Calculated properties

r2SCAN ΔSCF predicts that a Zn atom (neighbours O at 1.92, 2.00 and 2.02 Å; H at 1.61 Å; nearest metal Zn at 2.88 Å; 1.61 Å from the defect) at interstitial H (charge -1; as H on metal; nearest metals Zn at 1.6 Å, Zn at 1.6 Å, In at 2.7 Å, Zn at 3.1 Å and Zn at 3.2 Å) in amorphous 1:3:6 indium-gallium-zinc oxide (remark: not checked against measurements; a learned potential made the glass; usually not the lowest form at this charge; includes a lasting rearrangement of the glass; without the cell's charged background, about 0.2 eV higher per unit of positive charge) has a ΔBE(Zn 2p) relative to the Zn mean in the defect-free film of 0.13 eV.

ωB97X-D3(BJ) gives gaseous SnF2Br (name: bromodifluorotin) a Hirshfeld charge of the tin atom of 0.66 e, a Hirshfeld net atomic charge on each fluorine of -0.28 e, a Hirshfeld charge of the bromine atom of -0.10 e, a Hirshfeld N_α − N_β for the Sn atom of 0.60, a spin population (Hirshfeld) of each fluorine atom of 0.09 and a Hirshfeld N_α − N_β for the Br atom of 0.22.

ωB97M-V//ωB97X-D3(BJ) predicts that the gas-phase dissociative electron attachment e⁻ + i-Si4H10 → Si(SiH3)3 + H⁻ (remark: not checked against measurements) has a thermodynamic threshold (T = 0 K) of 2.83 eV.

HSE06 on r2SCAN geometries gives a Ga atom (bonded to 4 O; 3.48 Å from the defect) at an O vacancy holding one H (charge -1; as H on metal; the missing O was bonded to 1 In, 1 Ga and 2 Zn; nearest metals Ga at 2.0 Å, In at 2.1 Å, Zn at 2.3 Å, Zn at 2.4 Å and In at 3.6 Å) in amorphous InGaZnO4 (remark: such values missed their lab check; a learned potential made the glass; it may ionize in a larger cell; metals trap two of the electrons, and in HSE06 such forms are almost never as stable as charge +1) a gallium-71 quadrupolar coupling C_Q of 16.2 MHz.